{"compound": "AgCd2GaS4", "space_group": "Pmn21", "method": "r2SCAN", "longest distance from Ag to its first shell of neighbours [Å]": 2.577}